Simulation summary

1. the gas-phase dissociative ionization e⁻ + IrOF → IrF + O⁺ + 2 e⁻: B2GP-PLYP-D3(BJ)//ωB97X-D3(BJ) (remark: not checked against measurements; includes a large, rough spin-orbit shift) thermochemical reaction threshold ΔE(0 K) 19.81 eV
2. Rh2 cluster on Al(111), lowest-energy structure found, surface reactions included: r²SCAN+rVV10 (remark: this method missed its lab check; it reacts with the surface, and a lower structure may well be missing) average adatom–adatom binding energy per atom of the cluster, isolated-adatom reference (positive = attractive) 0.10 eV, E_form per atom (vs. bulk metal) 0.15 eV, binding energy per atom relative to free atoms (positive = bound) 5.63 eV
3. vapor-phase conversion of RuCl4 and SiH3 into RuCl3 and SiH3Cl by an abstraction mechanism: ωB97M-V//ωB97X-D3(BJ) (remark: this method missed its lab check on transition metals' reaction enthalpies; a ground state's spin is unsure) enthalpy change from reactants to products at 298 K -231.8 kJ mol⁻¹, ΔGr at 1 bar and 100 °C -241.2 kJ mol⁻¹, ΔGr at 1 bar and 200 °C -243.9 kJ mol⁻¹, ΔGr at 1 bar and 300 °C -246.5 kJ mol⁻¹, ΔGr at 1 bar and 400 °C -249.1 kJ mol⁻¹
4. bare Ru(0001) slab, reaction Ru(chd)(CO)3 → Ru(chd)(CO)3* (between the inhibitors; Ru(chd)(CO)3 = tricarbonyl(1,3-cyclohexadiene)ruthenium) at a full inhibitor layer of trimethoxy(propyl)silane (bound by Si(nPr)(OMe)3 → SiC6H15O3* + ½ H2; 1.9 per nm²), A = 1.57 nm² per cell: rev-vdW-DF2//r²SCAN+rVV10 (remark: not checked against measurements; the inhibitors move aside, over an unknown barrier) reaction energy to the adsorbed products, relative to the separated reactants -1.52 eV
5. a free-standing (011) film of 3 cation layers cut from non-polar orthorhombic (Pbcn) HfO2, indexed on a 4.9 × 5.7 × 5.2 Å cell, bare: HSE06 on r²SCAN+rVV10 geometries (remark: not checked against measurements) total energy of the corresponding bulk phase relative to the bulk m-phase (P21/c) 65.5 meV per cation
6. bare Pt(111), reaction RuCp2 → C10H9Ru* + H* (by C-H scission; RuCp2 = bis(cyclopentadienyl)ruthenium), 1.07 nm² cell, gas at 10 Pa: transition-state theory on rev-vdW-DF2//r²SCAN+rVV10 (remark: this method missed its lab check on sticking probabilities; a higher saddle may lie on the way; crowded by its periodic images; its electronic state is in doubt; the adsorbed molecule has a nearly broken bond; with estimated vibrations) Arrhenius activation energy of the reaction from the adsorbed state at 250 °C 0.85 eV, decadic logarithm of the rate coefficient in s⁻¹ for reaction out of the adsorbed state at 250 °C 5.5
7. an isolated pair of neutral B and Rb atoms, lowest electronic state found, the interaction energy over the bare nuclei's repulsion: scalar-relativistic r²SCAN (remark: not checked against measurements) Coulomb screening factor for atoms 1.5 Å apart 0.00334, Coulomb screening factor for atoms 1.6 Å apart 0.00243, Coulomb screening factor for atoms 1.8 Å apart 0.00112, Coulomb screening factor for atoms 2 Å apart 0.000229, Coulomb screening factor for atoms 2.2 Å apart -0.000381, Coulomb screening factor for atoms 2.4 Å apart -0.000766
8. amorphous InGaZnO4 (cooled at 3 K/ps), H atom (neighbours In at 1.73 Å (which has 4 O); nearest O at 2.50 and 2.82 Å) at an O vacancy holding two H (charge 0; as two H on metals; the missing O was bonded to 1 In, 1 Ga and 1 Zn; nearest metals Zn at 2.1 Å, In at 2.1 Å, Zn at 2.7 Å, Ga at 3.0 Å and Ga at 3.1 Å): HSE06 on r²SCAN geometries (remark: such values missed their lab check, which had only other elements; a learned potential made the glass) ²H quadrupole coupling C_Q (eQV_zz/h) 0.060 MHz, EFG asymmetry parameter η 0.01
9. the reaction TiCp2* → Ti(cyclo[CCHCHCHCH])(Cp)* + H* on Al-terminated Al3Ti(110): rev-vdW-DF2 (remark: this method missed its lab check; a bond is so stretched that an adsorbate may be little more than its pieces; the barrier may be too low, as DFT didn't follow the whole path) reaction barrier measured from the adsorbed reactant 0.70 eV
10. amorphous SiO2 surface with an OH density of 4.1 nm⁻², tetrakis(dimethylamido)hafnium adsorbed on a full inhibitor layer of butylphosphonic acid (bound by BuPO3H2 + OH* → PC4H10O3* + H2O; 3.4 per nm²), less one molecule per cell,, A = 1.45 nm² per cell: r²SCAN+rVV10 (remark: not checked against measurements; one patch of a glass that a learned potential made; the slab has a lower form) adsorption energy for molecular (undissociated) adsorption, negative if favorable -1.38 eV
11. amorphous Ga-Zn oxide (Ga:Zn = 1:5), Zn atom (bonded to 4 O; 3.69 Å from the defect) at interstitial H (charge -1; as a hydroxyl; nearest metals Zn at 2.5 Å, Zn at 2.6 Å, Zn at 2.7 Å, Zn at 3.0 Å and Zn at 3.0 Å): r²SCAN (remark: not checked against measurements; a learned potential made the glass; it may ionize in a larger cell; metals trap two of the electrons, and in HSE06 such forms are almost never as stable as charge +1; without the cell's charged background, about 0.2 eV higher per unit of positive charge; with the core hole its sign may differ) initial-state chemical shift of the Zn 1s binding energy from its mean in the defect-free film 0.01 eV, initial-state Zn 1s core-level shift (CLS) from the same atom's binding energy in the pristine structure 0.03 eV
12. amorphous In2O3, O atom (bonded to 3 In; 3.71 Å from the defect) at interstitial H (charge -1; as a hydroxyl; nearest metals In at 2.6 Å, In at 2.7 Å, In at 2.8 Å, In at 2.9 Å and In at 3.0 Å): r²SCAN (remark: such values missed their lab check; a learned potential made the glass; metals trap two of the electrons, and in HSE06 such forms are almost never as stable as charge +1; includes a lasting rearrangement of the glass) nuclear quadrupole coupling constant C_Q of ¹⁷O -4.31 MHz, EFG asymmetry parameter η 0.80